At the RPBE//r2SCAN+rVV10 level, the etch step *CoF + *F → CoF2(g) (the Co is an adatom, and takes F from the terrace) on (0001) surface of cobalt carrying 1.2 F per nm² on the terrace (0.84 nm² cell) (remark: not checked against measurements; the product is barely a minimum) shows an E_a,rev (from the adsorbed products) of -0.02 eV. According to hybrid DFT (HSE06), the Ta_Hf–Sc_Hf complex in monoclinic HfO₂ (charge +1, spin 1/2, about C1 symmetry, nucleus: Ta with 7 O at 1.94 to 2.23 Å, part of the defect, 5.35 Å from the atom with the most spin) (remark: transition-metal guests' couplings missed their lab check; the PAW potential made test molecules' isotropic parts too large; the isotropic part lacks core polarization; in a test radical the isotropic part was over 25% off the all-electron value) has an A_iso(¹⁸¹Ta) of -0.16 MHz. According to DFT (r2SCAN), the N_O–Ca_Al complex in α-Al₂O₃ (space group R3̄c) (charge 0, C1 symmetry, atom: the defect's N, with 1 O, 3 Al and 1 Ca as neighbours) has an ω_E (stiffest axis, all other atoms clamped) of 766 cm-1, a middle principal Einstein frequency of the atom with the rest of the lattice held fixed of 678 cm-1 and an Einstein wavenumber along the softest principal axis (all other atoms fixed) of 655 cm-1. At the DFT (r2SCAN) level, an In atom (bonded to 5 O at 2.07 to 2.23 Å) in amorphous In-Ga oxide (In:Ga = 1:2) (defect-free, quenched sample 4) (remark: such values missed their lab check, which had only other elements; a learned potential made the glass) shows a ¹¹⁵In quadrupolar coupling constant C_Q of -206 MHz and an asymmetry parameter η of the electric field gradient tensor of 0.79. At the r2SCAN+rVV10 level, the reaction Zn-O-H* + InMe3 → Zn-O-InMe2* + CH4 (next cycle's ligand exchange; following O-H* + ZnMe2 → O-ZnMe* + CH4 and then O-ZnMe* + H2O → O-Zn(OH)* + CH4; the grafted Zn is bonded to one O and one OH of the surface) on α-cristobalite SiO2(101) with 4.9 single silanols per nm² (1.63 nm² cell) (remark: this method missed its lab check on barriers; a lower path may exist; other bonds change too) shows an E_a,rev (from adsorbed products) of 1.65 eV. At the DFT (LDA) level, rocksalt SrO with 2 Sr replaced by Ba in a supercell of 16 formula units (one quasi-random cell, stress-free, space group Fmmm, pseudocubic axes a ≤ b ≤ c, single domain at 0 K and fixed strain) (remark: the same calculation in r2SCAN+rVV10 missed its lab check) shows an average total (electronic + ionic) dielectric constant of 22.6, an a-axis static dielectric constant of 22.5, a b-axis static dielectric constant of 22.5 and a zero-frequency relative permittivity for E ∥ c of 23.0. At the harmonic transition-state theory on r2SCAN+rVV10//rev-vdW-DF2 level, Si₂H₆* dissociation to SiH₃SiH₂* + H* on the Ru/Si termination of CsCl-type RuSi(110), O-precovered at 13.4 nm⁻² (0.97 nm² cell) (remark: the same calculation in rev-vdW-DF2 missed its lab check on clean surfaces' barriers; the surface itself rearranges; it may split as it lands; the layer has a lower arrangement that the search missed; the saddle has no imaginary mode on a rigid slab; may include a further rebuilding of the surface; DFT didn't follow the whole path) shows a log10 of the forward rate constant in s⁻¹ at 200 °C of 10.0, a log10 of the forward rate constant in s⁻¹ at 300 °C of 10.1 and a log10 of the forward rate constant in s⁻¹ at 400 °C of 10.2. According to HISS, nitrogen substituting for oxygen near the interface of amorphous Al₂O₃ on amorphous InGaZnO₄ (1.8 Å into the amorphous InGaZnO4 from interface 2, at a site bonded to 2 In + 2 Zn) (remark: one site in one model; includes a wider rearrangement of the stack; not converged with the cell's size; an unsure charge correction; the same calculation in HSE06 missed its lab check) has an ε(+5/+4) − E_VBM, a-InGaZnO₄ of 2.18 eV. According to r2SCAN ΔSCF, Re on In's site in zinc-blende InP (space group F-43m) (charge 0, atom: In with 4 P at 2.56 to 2.61 Å, 4.1 Å from the defect) (remark: such values missed their lab check, which had only other elements; one k-point can split like atoms by about 0.3 eV) has an In 3d core-level shift relative to the perfect crystal of -0.13 eV, an In 3d BE shift due to initial-state effects, relative to the perfect lattice of -0.03 eV and a final-state term of the In 3d CLS (referenced to the defect-free bulk) of -0.10 eV. At the DFT-PBEsol level, t-HfO₂:Y (P42/nmc) with 12.5% Y on the cation sublattice and 3.12% charge-compensating V_O on the O sublattice (clamped to the polar phase's (111) plane at 0% biaxial strain, in its own lowest orientation, one quasi-random Hf28Y4O62 cell) (remark: the same calculation in r2SCAN+rVV10 missed its lab check; the tetragonal cell is distorted, and is tetragonal only on average) shows a total energy relative to the ferroelectric orthorhombic (Pca2_1) film of -6.0 meV per formula unit. According to DFT (r2SCAN), B on Si's site next to Be on Si's site in 4H-SiC (space group P63mc) (4H polytype, charge -1, on the Si site with 4 C at 1.89 to 1.90 Å) (remark: such values missed their lab check) has a ΔE_B(C 1s) w.r.t. perfect bulk (initial-state approx., 1 atom, 1.4 Å from defect center) of 1.09 eV, an initial-state C 1s core-level binding-energy shift relative to the perfect crystal (single atom 2.3 Å from the defect center, lower value of the 2 inequivalent sites at that distance) of -1.05 eV, an initial-state C 1s core-level shift (CLS, binding-energy scale) from pristine bulk for one atom in the shell 2.3 Å from the defect center, higher in value of the shell's 2 site classes of -0.99 eV, a mean initial-state C 1s binding energy shift of 2 atoms at 2.4 Å from the defect centre, relative to the pristine crystal of -0.42 eV, a ΔE_B(Si 2p) w.r.t. perfect bulk (initial-state approx., 1 atom, 2.5 Å from defect center) of -0.61 eV and a ΔE_B(Si 2p) w.r.t. perfect bulk (initial-state approx., 1 atom, 2.6 Å from defect center) of -0.54 eV. At the hybrid DFT (HSE06) level, Ge on La's site next to Y on La's site in hexagonal La2O3 (space group P-3m1) (charge 0, spin 1/2, about Cs symmetry, nucleus: La with 7 O at 2.37 to 2.83 Å, 3.87 Å from the atom with the most spin, mean of 2 alike) (remark: this charge is never the stable one; the isotropic part lacks core polarization) shows a principal ¹³⁹La hyperfine coupling of smallest magnitude of 6.46 MHz, a principal ¹³⁹La hyperfine coupling of second-largest magnitude of 6.65 MHz and a lanthanum-139 principal hyperfine constant A_zz (largest in magnitude) of 9.97 MHz. At the rev-vdW-DF2 level, Ir(hfac)(CO)2 adsorbed on Ir(211) precovered with 7.7 CO per nm² (1.82 nm² cell, hfac: hexafluoroacetylacetonate) (remark: it may split as it lands) shows a length of the Ir–O bond in the adsorbed state of 2.12 Å and a longest C–F bond in the adsorbed species of 1.36 Å. At the DFT (r2SCAN) level, Mo substituting for Cu at the Σ5 (310)[001] symmetric tilt grain boundary in fcc Cu (one Mo atom per 0.20 nm² of boundary, pulled along its normal at 0 K with the lateral lattice held, 40-site bicrystal 3.6 Å across at its narrowest with boundaries 12 Å apart, strain counted from the clean bicrystal's length) shows a length of the Cu–Cu bond that lengthens most under the load, at the highest stress of 2.93 Å, a R_void,max at the highest stress, to the nearest nuclear center of 2.2 Å and a largest shear offset between neighbouring atoms at the highest stress of 0.1 Å. According to RPBE//rev-vdW-DF2, the reaction CH4* → CH3* + H* on Al/Co-terminated CoAl(110) precovered with 7.7 CH3 per nm² (0.91 nm² cell) (remark: not checked against measurements; the program warned about an electronic state) has a ΔE of reaction with adsorbates at infinite separation of 1.38 eV. According to rev-vdW-DF2, a 5-layer stack of H-MoTe2 in AbA BcB CaC BcB AbA stacking (sites lettered from the bottom, anions in capitals) (remark: not checked against measurements) has a lattice constant a (taken from the isolated layer and kept fixed) of 3.523 Å, a ΔV (top vacuum − bottom vacuum) of 0.0 mV and an out-of-plane 2D polarization (positive upward) of 0.000 pC/m.